Calculated properties

* hydroxylated α-phase Al₂O₃(0001) at 15.3 bridging OH per nm², reaction O-H* + GeH4 → O-GeH3* + H2 (first ligand exchange), 1.37 nm² cell: transition-state theory on r2SCAN+rVV10 (remark: this method missed its lab check on barriers) common logarithm of the reaction rate in s⁻¹ per open site under 1 Torr of reactant gas at 100 °C -21.8, common logarithm of the reaction rate in s⁻¹ per open site under 1 Torr of reactant gas at 200 °C -16.8, common logarithm of the reaction rate in s⁻¹ per open site under 1 Torr of reactant gas at 300 °C -13.5, common logarithm of the reaction rate in s⁻¹ per open site under 1 Torr of reactant gas at 400 °C -11.2, base-10 log of the elementary-step rate constant, in s⁻¹, from the adsorbed initial state at 100 °C -15.8, base-10 log of the elementary-step rate constant, in s⁻¹, from the adsorbed initial state at 200 °C -10.2
* Mo/Mo via interface, bcc (001) on both sides, with 6.7 F atoms/nm² at the interface, listed from the bottom up, close-packed rows parallel: DFT-r2SCAN (remark: this method missed its lab check; an idealized interface; a lower electronic state may exist; it has moments that may be an artifact) smallest work of separation among the possible fracture planes 3.11 J m⁻²
* amorphous In-Ga oxide (In:Ga = 2:1), In atom (bonded to 5 O; to 6 O without the defect; 3.88 Å from the defect) at an O vacancy holding one H (charge +1; as H on metal; the missing O was bonded to 2 In and 2 Ga; nearest metals Ga at 2.0 Å, In at 2.0 Å, In at 2.2 Å, Ga at 2.5 Å and Ga at 3.7 Å): DFT-r2SCAN (remark: not checked against measurements; a learned potential made the glass; without the cell's charged background, about 0.2 eV higher per unit of positive charge; with the core hole its sign may differ) initial-state In 1s binding energy relative to the average for indium in the defect-free film 0.43 eV, initial-state In 1s core-level binding energy shift relative to the same atom in the defect-free structure -0.11 eV
* W in Im-3m, No. 229, random substitution of tungsten by fluorine, 6.0 per 100 lattice sites: r2SCAN on PBEsol geometries (remark: many defects may have changed form on relaxing) DOS at EF 0.44 states/(eV atom)
* BAs in F-43m, No. 216, Li_i at the 90° As-core Shockley partial, Burgers vector 1/6⟨112⟩, line along ⟨110⟩, glide plane (111), core structure: glide set, with the double-period reconstruction, one defect per 13.5 Å of line: HSE06 on r2SCAN geometries (remark: the same calculation in r2SCAN missed its lab check in Si; includes the potential of a charged line, which depends on the cell; an electronic state is unsure) binding energy of the defect to the dislocation, positive for attraction, Fermi level 46% of the way from VBM to CBM, charge state -2 at the core vs +1 in the bulk 1.02 eV, defect–dislocation binding energy for q = +1, positive for attraction -0.10 eV
* m-ZrO₂, Au-for-Zr substitution (AuZr), net spin 0 μB at charge -1 and 1 μB at charge -2: r2SCAN + one-dimensional multiphonon theory with HSE06 coupling (remark: from an extrapolated curve; depends on where the coupling is taken; such values missed their lab check badly, and real capture can be far faster) electron capture cross section by direct multiphonon emission at room temperature for the defect in charge state -1 2.4e-18 cm²
* Cl adatom on Rh(100): RPBE (remark: the same calculation in r2SCAN+rVV10 missed its lab check on barriers) minimum activation energy for surface diffusion by hopping 0.092 eV
* alpha-quartz SiO₂ in P3₂21, No. 154, S–B complex (SO–BSi), charge +2, spin 1/2, about C1 symmetry, nucleus: B with 3 O at 1.32 to 1.52 Å, part of the defect, 3.53 Å from the atom with the most spin: PBEsol on HSE06 geometries isotropic hyperfine parameter a for ¹¹B -0.58 MHz, b(¹¹B) (A∥ = a + 2b) 0.58 MHz, boron-11 quadrupole coupling constant (QCC) 2.76 MHz, Voronoi atomic spin population ρ 0.000 electrons
* insertion reaction Nb(CH₃)₃Cl₂ + SiCl₂ → Nb(SiCl₂CH₃)(CH₃)₂Cl₂ in the gas phase: ωB97X-D3(BJ) reaction entropy change ΔS at 298 K and a pressure of 1 bar -166.1 J/(mol K), ΔZPVE from reactants to products 8.8 kJ/mol
* magnesium on the hafnium site in an amorphous HfO₂/amorphous SiO₂ stack between TiN(001) electrodes with 1.7 excess oxygen atoms per nm², 2.5 Å from the electrode's outer plane at interface 1 (with the amorphous HfO2), at a site bonded to 1 N + 6 O, 8.6×10¹³ per cm²: DFT-HSE06 (remark: one site in one model; a hybrid's energy for a metal is a doubtful reference; not checked against measurements) ΔHf at the metal electrode's Fermi level, hcp Mg and hcp Hf references 1.03 eV
* zinc-blende GaP, Pt-for-Ga substitution (PtGa), charge +1, spin 1, about Cs symmetry, nucleus: P with 4 Ga at 2.36 to 2.37 Å, 5.93 Å from the atom with the most spin, mean of 3 alike: DFT-HSE06 (remark: the ground state is unsure) Voronoi atomic spin population ρ 0.025 electrons, s-orbital spin population in the atom's PAW sphere 0.002 electrons, PAW-sphere p spin population of the atom 0.014 electrons
* zinc-blende GeSi in F-43m, No. 216, Co-for-Ge substitution (CoGe), ordered model, neutral, 1 unpaired electron: HSE06 (partly with r2SCAN force constants) + T-matrix (remark: not checked against measurements; leaves out scattering by the defect's spin or reorientation; rough, as its electronic state depends on the k-points; the real, disordered material conducts heat much less well) lowest resonance frequency of phonon scattering from scattering phase shifts, sharp and broad resonances alike 1.8 THz
* gaseous Zn2(C9H20N3)2(hmds)2 (C9H20N3 has SMILES CCN(CC)C(=[N-])N(CC)CC), from the crystal with space group P-1, 2 formula units per primitive cell: rev-vdW-DF2 dipole moment magnitude 1.72 D, mean Zn–N bond distance 1.948 angstrom
* second transition state in the aqueous oxidation of the Si-H bond of Si(OH)3-H by peracetic acid with HF, 3 further explicit waters, etchant at 1 mol/L, its parts already together, multistep oxidation; at this point: H-O forms, Si-H breaks and O-O breaks: B3LYP-D4/C-PCM r(Si–H_leaving) 1.578 angstrom, magnitude of the unstable-mode frequency 585 1/cm
* intermetallic PtAl₂ in Fm-3m, No. 225, vacancy-assisted W migration, on Al's site, paired with a vacancy of Al, rich limits set by the pure elements or spontaneous vacancies, ignoring other compounds: DFT-r2SCAN (remark: this method missed its lab check; diffusion in real samples may be far faster) activation energy of diffusion with equilibrium vacancies, Pt-rich 2.69 eV, activation energy of diffusion with equilibrium vacancies, Al-rich 4.14 eV
* hafnium carbide HfC in Fm-3m, No. 225, Co-for-C substitution (CoC), rich limits set by the pure elements or spontaneous vacancies, ignoring other compounds: PBEsol on r2SCAN geometries (remark: not checked against measurements) solution energy of Co under Hf-rich conditions, relative to bulk Co 3.62 eV, solution energy of Co under C-rich conditions, relative to bulk Co 4.84 eV
* gas-phase ligand exchange between RuH₂Cl₂ and SiH₄ to form RuH₃Cl and SiH₃Cl: r2SCAN-D4 on a saddle from the learned potential OrbMol-v2 (remark: not checked against measurements; DFT didn't confirm this saddle) transition-state energy without ZPE or thermal corrections vs. the free reactants (singlet route, step 1 of 2) 38.6 kJ/mol, E(TS) − E(separated reactants), triplet path 95.3 kJ/mol
* clean m-WO₃(001), etch step Br2(g) → Br (on 1 O) + Br (on 1 W) (Br2 breaking its Br-Br bond), 1.08 nm² cell: HSE06-D3(BJ)//r2SCAN+rVV10 (remark: not checked against measurements) E(TS) − E(adsorbed state) 1.98 eV, ETS relative to the separated reactants 1.37 eV, reverse reaction barrier 0.39 eV, max_(i<j) (Ej − Ei) along the reaction path 1.98 eV
* amorphous In-Ga-Zn-O (In:Ga:Zn = 2:1:1), O atom (bonded to 1 In and 2 Ga; 2.79 Å from the defect) at an O vacancy with one H 2.6 Å away (charge -1; as H on metal; the missing O was bonded to 1 In, 1 Ga and 2 Zn; the metals nearest to the vacant site are Ga at 1.6 Å, In at 1.7 Å, Zn at 2.2 Å, Zn at 2.3 Å and Zn at 3.6 Å): LAK on r2SCAN geometries (remark: such values missed their lab check; a learned potential made the glass; metals trap two of the electrons, and in HSE06 such forms are almost never as stable as charge +1) oxygen-17 quadrupolar coupling C_Q 3.72 MHz
* second transition state in the aqueous cleavage of the Si-O bond of Si(OSi(OH)3)(OH)2-OSi(OH)3 (a cluster model of SiO2) by water (helped by H3PO4), 3 further explicit waters, etchant at 1 mol/L, associative path; at this point: Si-O breaks and 2 H transfers: ωB97M-V/SMD//B3LYP-D4 Wiberg bond index (WBI) for the Si-O bond to the departing group 0.36, charge of the central Si in Knizia's intrinsic atomic orbital scheme 1.90 e, IAO partial charge of the leaving oxygen atom -0.86 e
* the reaction Ir(cod)(Cp)* → Ir(cod)* + (Cp)* on Ir(111) precovered with 5.6 CO per nm², 1.61 nm² cell, cod: 1,5-cyclooctadiene: harmonic transition-state theory on optB88-vdW//rev-vdW-DF2 (remark: the same calculation in rev-vdW-DF2 missed its lab check on clean surfaces' barriers; the path may rise further; any barrier to entering the layer is left out; only an estimate, as no saddle converged; may be too fast, as any rise to the separated fragments isn't counted) log10(reaction probability per collision from the gas) at 300 °C, site blocking by the layer ignored -0.4
* c-BN, V_B-mediated Mg_B diffusion, path: the lowest for long-range travel, charge -4: DFT-HSE06 (remark: the pair may not be bound; not checked against measurements) barrier height for migration 3.21 eV, activation volume for migration (positive when the barrier increases with pressure) 0.5 Å³, minimum ∂Em/∂ε_biax over orientations, (001) plane, tensile strain positive -141 meV/%, biaxial strain sensitivity of the activation energy for migration, (001) plane, tension positive, signed maximum over orientations 171 meV/%, min. dE_m/dε over orientations (uniaxial stress ∥ [110], tensile ε > 0) -130 meV/%, maximum strain derivative of the migration barrier over orientations, uniaxial stress along [110] (tensile strain positive) 99 meV/%
* Ni(CH₂CHCH₂)₂* → Ni(CH₂CHCH₂)(CH₂CCH₂)* + H* on Ni-precovered, Si-terminated NiSi₂(111) (15.6 Ni/nm²), 1.15 nm² cell: harmonic transition-state theory on r2SCAN+rVV10//rev-vdW-DF2 (remark: the same calculation in rev-vdW-DF2 missed its lab check on clean surfaces' barriers; an adsorbed state may be short-lived; may be too fast, as any rise to the separated fragments isn't counted) log10(kf/s⁻¹) at 200 °C 4.5, log10(kf/s⁻¹) at 300 °C 6.0, log10(kf/s⁻¹) at 400 °C 7.0
* reaction Al(N(CH3)2)3* → Al(N(CH3)2)2* + N(CH3)2* on Al-terminated RuAl(100) precovered with 2.5 (Cp) per nm², 1.61 nm² cell: optB88-vdW//rev-vdW-DF2 (remark: the same calculation in rev-vdW-DF2 missed its lab check on clean surfaces' barriers; it binds differently on the clean surface) difference in gas-referenced transition-state energy between the covered and clean surfaces (covered − clean) 1.98 eV